OH-terminated α-cristobalite SiO2(101) with 4.9 single Si-OH groups per nm², band of the Si-O stretch of OH bonded to Si (mixed with the bend of OH bonded to Si; motion of the slab's own bonds; one mode per cell) at the reacting site after the step O-HfCl3* + H → O-HfCl2* + HCl (earlier: HfCl4 binds at O-H and loses Cl as HCl), simulation cell of 1.6 nm²; rev-vdW-DF2 (remark: such values missed their lab check in r2SCAN+rVV10; the product may have lower forms; less sure, as it couples to atoms that were held); harmonic wavenumber: 854 cm-1
bare WC(0001), ending in W, ordered monolayer of the phosphonic acid C10H6F17O3P (R-PO(OH)2 → RPO3H* + ½ H2, R = 1H,1H,2H,2H-perfluorodecyl), 2.73 molecules per nm², 1 per cell; rev-vdW-DF2 (remark: this kind of calculation missed its lab check; such tilts were far too large); tilt of the tails from the surface normal: 48 degrees
BaO3Ti (P4mm, No. 99), tetragonal perovskite structure, tensile loading in the [101] direction, all other stress components relaxed; r²SCAN (remark: in r2SCAN the structure is unstable, or nearly so, even before it's strained; past the peak, where the crystal may have given way); distance between the Ti-O neighbours that the load stretches most (at 12.8% tensile strain): 3.023 Å
GaInO4Zn (R3m, No. 160), Al-on-Zn substitution (Al_Zn), ordered host, defect in charge state +1; r²SCAN + T-matrix (remark: not checked against measurements; the defect's scattering is probably a little low; a charged defect's resonance can depend on the cell's size; the real, disordered material conducts heat much less well); lowest resonant phonon-scattering frequency (sharp or broad, from the scattering phase shifts): 4.4 THz
Lu-doped polar orthorhombic HfO2 (Pca2₁) with Lu on 6.25% of cation sites and charge-compensating vacancies on 1.56% of O sites, single-domain (001) epitaxial film at -2% in-plane biaxial strain, single Hf30Lu2O63 SQS, 1 ∥ long axis, 3 ∥ polarization defined relative to the fluorite phase; r²SCAN+rVV10 (remark: not checked against measurements); elastic constant C11: 458 GPa; elastic constant C22: 412 GPa; elastic constant C33: 433 GPa; elastic constant C23: 153 GPa; elastic constant C13: 147 GPa; elastic constant C12: 204 GPa
4H-CSi, O–Si complex (O_i–Si_C), at a cubic (k) C lattice site, total spin moment 1 μB in the +3 charge state and 0 μB in the +2 charge state; HSE (remark: one charge is never the lowest (negative U); such values missed their lab check); relaxation energy (charge +3, from the geometry of charge +2): 0.49 eV; Huang Rhys factor (charge +3, from the geometry of charge +2): 10; effective phonon energy (charge +3, along the +3/+2 configuration coordinate): 43 meV; relaxation energy (charge +2, from the geometry of charge +3): 0.54 eV; Huang Rhys factor (charge +2, from the geometry of charge +3): 11; effective phonon energy (charge +2, along the +3/+2 configuration coordinate): 45 meV
SiZr (Cmcm, No. 63), vacancy–N complex (V_Zr–N_i); r²SCAN (remark: not checked against measurements); formation energy relative to that of N's most stable site (extreme Zr-rich limit, where a native defect costs no energy): 6.40 eV; formation energy relative to that of N's most stable site (extreme Si-rich limit, where a native defect costs no energy): 0.21 eV; formation energy relative to that of N's most stable site (chemical potentials midway between their two extremes): 2.51 eV
cubic In2O3, N–Ga complex (N_O–Ga_In), charge +2, spin 1/2, on the In site with 6 O at a mean 2.19 Å, about C1 symmetry, nucleus: In with 5 O at 2.10 to 2.17 Å, 3.04 Å from the atom with the most spin; HSE (remark: the isotropic part lacks core polarization); isotropic ¹¹⁵In hyperfine coupling a: -23.0 MHz; axial ¹¹⁵In hyperfine coupling b (A∥ = a + 2b): 3.80 MHz
gas-phase reaction CH3C(CH3)NCHCH2 → CH3C(CH3)NH + C2H2; rev-vdW-DF2//PBE0-D3(BJ) (remark: not checked against measurements); reaction enthalpy at 298 K: 160.2 kJ/mol
As2Se3 (C2/m, No. 12), B-on-Se substitution (B_Se), Wyckoff position 4i, 3-fold coordinated by As, average bond length 2.64 Å; r²SCAN+rVV10 with HSE06 band edges (remark: a lower state may be missing; this method missed its lab check on levels); zero phonon line (hole capture at charge +2): 0.76 eV; relaxation energy (hole capture at charge +2): 0.55 eV; classical barrier to nonradiative capture (hole capture at charge +2): 0.02 eV
bare alpha-Al2O3(0001), etch step Cl2(g) → Cl (on 1 Al) + Cl (on 1 O), with the surface's O-Al formed (Cl2 breaking its Cl-Cl bond), cell area 1.37 nm²; rev-vdW-DF2//r²SCAN+rVV10 (remark: not checked against measurements); adsorption energy before reaction (negative if bound): -0.64 eV; reaction energy (from the separated reactants to the product): -0.77 eV
Al2MgO4 spinel, P-on-Al substitution (P_Al), μ_i = μ_i(pure element) for every species; HSE (remark: not checked against measurements); formation energy with Fermi level in mid gap: 4.87 eV; most stable charge with Fermi level in mid gap: 2 e; formation energy with Fermi level at valence band top (charge +2): -2.31 eV; formation energy with Fermi level at valence band top (charge 0): 7.04 eV